We ran PBEsol on HSE06 geometries on Si on Hf's site next to interstitial O in monoclinic HfO2 (P21/c) (charge -1, spin 1/2, about C1 symmetry, nucleus: Hf with 7 O at 2.06 to 2.20 Å, 2.14 Å from the atom with the most spin) (remark: this charge is never the stable one; the isotropic part lacks core polarization) and found that its ¹⁷⁷Hf Fermi contact hyperfine interaction is -7.49 MHz and its dipolar ¹⁷⁷Hf hyperfine coupling constant T (A∥ = a_iso + 2T) is 0.82 MHz.